Calculated properties

1. Ni₅O₈ (#166): DFT-r2SCAN bulk modulus K 134 GPa